{"compound": "LaPd2Al2", "space_group": "#139", "method": "r2SCAN", "spectral reflectance R(λ) at 450 nm [%]": 42, "spectral reflectance R(λ) at 550 nm [%]": 61, "spectral reflectance R(λ) at 633 nm [%]": 69, "spectral reflectance R(λ) at 650 nm [%]": 70}
{"compound": "La3Al5O12 garnet", "method": "r2SCAN", "shortest Al–O distance [Å]": 1.79, "shortest La–O distance [Å]": 2.42}
{"compound": "La2Pd4PtSn3", "space_group": "#115", "method": "r2SCAN", "average net Bader charge per La atom [e]": 1.62, "average net Bader charge per Pd atom [e]": -0.75, "average net Bader charge per Pt atom [e]": -0.89, "average net Bader charge per Sn atom [e]": 0.21}
{"compound": "C14H6BiClN2O4", "space_group": "#2", "method": "r2SCAN+rVV10", "V/N [Å^3/atom]": 11.1}
{"compound": "C17H14N2O", "space_group": "#2", "method": "r2SCAN+rVV10", "formation enthalpy [eV/atom]": -0.03}
{"compound": "MgPtTeO6", "space_group": "#102", "method": "r2SCAN", "ab-plane effective electron mass [m_e]": 0.49, "effective electron mass in the c direction [m_e]": 1.1}
{"compound": "Cu3Ag2", "space_group": "P4/nmm", "method": "r2SCAN", "V/N [Å^3/atom]": 13.8}
{"compound": "Ba3Ga3Si2", "space_group": "#63", "method": "r2SCAN", "density of electronic states at εF [per eV per atom]": 0.29}
{"compound": "ZrTi4Rh5", "space_group": "#123", "method": "r2SCAN", "bare Drude plasma energy [eV]": 4.17, "minimum unscreened plasma energy over polarizations [eV]": 2.11, "energy of the lowest-lying plasmon [eV]": 11.24, "solar-weighted absorptance of an optically thick sample [%]": 43, "visible light transmittance of a 10 nm film [%]": 30, "bandwidth of hyperbolic dispersion [eV]": 0.00}
{"compound": "SrPd2InSn", "space_group": "#11", "method": "r2SCAN", "Sn 5s orbital occupancy per atom": 1.5, "occupied Sn 5s band centre relative to EF [eV]": -7.63, "Sn 5p orbital occupancy per atom": 3.0, "occupied Sn 5p band centre relative to EF [eV]": -2.76}
{"compound": "La6AuZn5", "space_group": "#71", "method": "r2SCAN", "incompressibility [GPa]": 53}
{"compound": "MgFeSnO4", "space_group": "#74", "method": "r2SCAN+U", "formation enthalpy [eV/atom]": -2.11}